At the r²SCAN level, rhombohedral Ce1 Na4 S8 Tb3 (space group No. 166) shows an energy above hull of 4 meV/atom, a density of 4.29 g/cm³ and a net moment without the 4f moments of Tb of 1 μB per formula unit.